DFT results

Boltzmann equation in the hybrid HSE06 gives V2SiO5 [Fddd, orthorhombic] (temperature: 600) a mean width of the phonons, as a share of their frequency, at 600 K by the Boltzmann equation in HSE06 of 2.79 % and a share of the lattice thermal conductivity that is tunnelling between modes at 600 K by the Boltzmann equation in HSE06 of 14.91 %. Boltzmann equation in the hybrid HSE06 predicts that V2SiO4 [Fd-3m, cubic] (temperature: 600) has a mean width of the phonons, as a share of their frequency, at 600 K by the Boltzmann equation in HSE06 of 1.97 % and a share of the lattice thermal conductivity that is tunnelling between modes at 600 K by the Boltzmann equation in HSE06 of 5.34 %.